Computed values

An In atom (bonded to 6 O; 2.90 Å from the defect) at interstitial H (charge -1; as a hydroxyl; nearest metals Zn at 2.4 Å, Ga at 2.7 Å, In at 2.8 Å, In at 2.9 Å and Zn at 3.3 Å) in InGaZnO4 (amorphous) was studied in LAK on r2SCAN geometries (remark: such values missed their lab check, which had only other elements; a learned potential made the glass; metals trap two of the electrons, and in HSE06 such forms are almost never as stable as charge +1; includes a lasting rearrangement of the glass), where its C_Q (e²qQ/h) of ¹¹⁵In equals 217 MHz.

Within rev-vdW-DF2, Nb_Hf in free-standing monolayer 1T-HfS2 (remark: such values missed their lab check) is found to have a charge-state transition level (-/2-) referenced to the VBM of 1.62 eV, a charge-state transition level (-/2-) under the CBM of -0.39 eV and a vacuum-aligned ε(-1/-2) of -4.90 eV.

A freestanding [111]-oriented nanowire, 0.43 nm in diameter, of rhodium metal (Rh) (space group Fm-3m) (7 atoms per period) was studied in PBEsol on rescaled r2SCAN geometries (remark: not checked against measurements), where its energy ΔE above the bulk crystalline phase (T = 0 K) equals 2.429 eV atom⁻¹ and its (E − E_bulk)/A at 0 K (A the nominal surface area) equals 3.09 J m-2.

the aqueous cleavage of the Si-N bond of SiF3-N(SiH3)2 (a cluster model of silicon nitride) by water (helped by H2SO4) (3 further explicit waters, etchant at 1 mol/L, its parts already together, an alternative to the lowest path found, associative path) was studied in LC-ωPBE-D3(BJ)/SMD//B3LYP-D4 (remark: this method missed its lab check; ωB97M-V's Si-N barriers are far below those from measured etch rates), where its Gibbs free energy barrier at 25 °C (largest rise from the reactants or any preceding minimum) equals 47.3 kJ/mol.